{"formula": "hcp Ni", "xc": "WC", "lowest zone-center optical phonon frequency (negative if imaginary) [1/cm]": 165.4}
{"formula": "BP2N", "sg": "Pmm2", "xc": "GGA-PBE", "lowest zone-center optical phonon frequency (negative if imaginary) [1/cm]": 137.1}
{"formula": "AlGa3Bi4", "sg": "P-43m, no. 215", "xc": "PET-MAD-S 1.6 (machine-learned potential)", "lowest zone-center optical phonon frequency (negative if imaginary) [1/cm]": 41.35}
{"formula": "BaSrNBr", "sg": "R3m, no. 160", "xc": "SevenNet-l3i5 (machine-learned potential)", "lowest zone-center optical phonon frequency (negative if imaginary) [1/cm]": 62.38}
{"formula": "Zr4MoN5", "sg": "R-3m, no. 166", "xc": "MACE-MPA-0 (machine-learned potential)", "lowest zone-center optical phonon frequency (negative if imaginary) [1/cm]": 40.51}
{"formula": "As2OSe2", "sg": "P4/nmm", "xc": "MACE-MPA-0+D3(BJ) (machine-learned potential)", "lowest zone-center optical phonon frequency (negative if imaginary) [1/cm]": -176.6}
{"formula": "Cd2ZnS2Se", "sg": "P3m1, no. 156", "xc": "PET-OMAD-S (machine-learned potential)", "lowest zone-center optical phonon frequency (negative if imaginary) [1/cm]": 32.21}
{"formula": "MnCoPd", "sg": "I4mm, no. 107", "xc": "PET-OMat-S (machine-learned potential)", "lowest zone-center optical phonon frequency (negative if imaginary) [1/cm]": 145.5}
{"formula": "AlCu", "sg": "P4/mmm, no. 123", "case": "biaxial ε∥ = -1%, (110) plane", "xc": "r²SCAN", "lowest zone-center optical phonon frequency (negative if imaginary) [1/cm]": 247.4}
{"formula": "Pb2CGe", "sg": "R3m, no. 160", "xc": "WC", "lowest zone-center optical phonon frequency (negative if imaginary) [1/cm]": 37.54}
{"formula": "Fe7Ni", "sg": "C2/m, no. 12", "xc": "EAM (force field)", "lowest zone-center optical phonon frequency (negative if imaginary) [1/cm]": 101.4}
{"formula": "Zn2SSe", "sg": "P-4m2, no. 115", "case": "biaxial ε∥ = -0.8%, (001) plane", "xc": "GGA-PBEsol", "lowest zone-center optical phonon frequency (negative if imaginary) [1/cm]": 70.62, "⟨ε∞⟩": 6.709}
{"formula": "InOBr", "sg": "Pmmn", "case": "+3% uniaxial strain along [010]", "xc": "PBE+D3(BJ)", "lowest zone-center optical phonon frequency (negative if imaginary) [1/cm]": 50.31, "⟨ε∞⟩": 4.200, "directionally averaged long-wavelength refractive index": 2.049}
{"formula": "YSc4InN6", "sg": "Cm, no. 8", "case": "applied [010]–[001] shear of +2.4%", "xc": "GGA-PBEsol", "lowest zone-center optical phonon frequency (negative if imaginary) [1/cm]": 117.8}
{"formula": "LaLuAl2O6", "sg": "P4/mmm, no. 123", "xc": "MACE-MPA-0+D3(BJ) (machine-learned potential)", "lowest zone-center optical phonon frequency (negative if imaginary) [1/cm]": -97.90}
{"formula": "rutile GeO2", "sg": "P42/mnm", "case": "at 12 GPa", "xc": "rigid-ion Morse (force field)", "lowest zone-center optical phonon frequency (negative if imaginary) [1/cm]": 230.8}
{"formula": "Ga4PAs3", "sg": "Amm2", "case": "+1.5% biaxial strain in the (001) plane", "xc": "r²SCAN", "lowest zone-center optical phonon frequency (negative if imaginary) [1/cm]": 67.38}
{"formula": "MgSiAs2", "sg": "Pna21", "xc": "PET-OMAD-S (machine-learned potential)", "lowest zone-center optical phonon frequency (negative if imaginary) [1/cm]": 53.50}
{"formula": "Li3BiO4", "sg": "Pmn21, no. 31", "xc": "RPBE", "lowest zone-center optical phonon frequency (negative if imaginary) [1/cm]": 65.38}
{"formula": "Li2TaSbO6", "sg": "C2/m, no. 12", "xc": "LDA", "lowest zone-center optical phonon frequency (negative if imaginary) [1/cm]": 31.12}
{"formula": "LuGaAl2O6", "sg": "R3, no. 146", "xc": "revPBE+D3(BJ)", "lowest zone-center optical phonon frequency (negative if imaginary) [1/cm]": 147.9}
{"formula": "MgScTe2I", "sg": "I-4m2, no. 119", "xc": "PET-MAD-S 1.6+D3(BJ) (machine-learned potential)", "lowest zone-center optical phonon frequency (negative if imaginary) [1/cm]": -60.05}
{"formula": "Sc6SnB2Sb", "sg": "P4/mmm, no. 123", "xc": "PET-OMAD-S (machine-learned potential)", "lowest zone-center optical phonon frequency (negative if imaginary) [1/cm]": 91.04}
{"formula": "hexagonal La2O3", "xc": "GGA-PBEsol", "lowest zone-center optical phonon frequency (negative if imaginary) [1/cm]": 103.9, "⟨ε∞⟩": 4.871, "measured": "electronic permittivity = 4 (from refractive index squared)"}
{"formula": "TiMo2CN2", "sg": "P-3m1, no. 164", "xc": "PET-OMat-S (machine-learned potential)", "lowest zone-center optical phonon frequency (negative if imaginary) [1/cm]": -34.71}
{"formula": "Mg2ZnO3", "sg": "P-6m2, no. 187", "case": "uniaxial strain ε = +1.2% along [1-100]", "xc": "GGA-PBE", "lowest zone-center optical phonon frequency (negative if imaginary) [1/cm]": 101.3, "⟨ε∞⟩": 3.548, "directionally averaged long-wavelength refractive index": 1.884}
{"formula": "t-Te", "case": "uniaxial strain ε = +1.2% along [0001]", "xc": "r²SCAN+rVV10", "lowest zone-center optical phonon frequency (negative if imaginary) [1/cm]": 86.82}
{"formula": "NbSe2", "sg": "R-3m, no. 166", "case": "at the lattice parameters of NbS2", "xc": "r²SCAN+rVV10", "lowest zone-center optical phonon frequency (negative if imaginary) [1/cm]": 159.4}
{"formula": "BaTe2", "sg": "I4/mcm, no. 140", "case": "biaxial ε∥ = +1%, (001) plane", "xc": "r²SCAN", "lowest zone-center optical phonon frequency (negative if imaginary) [1/cm]": 22.13}
{"formula": "ReLi2Cl6", "sg": "R-3, no. 148", "xc": "r²SCAN+rVV10", "remark": "not the ground state", "lowest zone-center optical phonon frequency (negative if imaginary) [1/cm]": 91.82}
{"formula": "ZrNbGe2Si2", "sg": "C2", "xc": "MACE-MPA-0 (machine-learned potential)", "lowest zone-center optical phonon frequency (negative if imaginary) [1/cm]": 118.9}
{"formula": "LaLuCO", "sg": "R3m, no. 160", "case": "uniaxial strain ε = +3% along [0001]", "xc": "SevenNet-0 (machine-learned potential)", "lowest zone-center optical phonon frequency (negative if imaginary) [1/cm]": 76.00}